DFT results

We ran PBEsol on MnCo (space group P4/mmm) (remark: not the ground state; doubtful) and found that its mean distance to the nearest neighbour is 2.413 Å and its lattice constant c is 3.468 Å.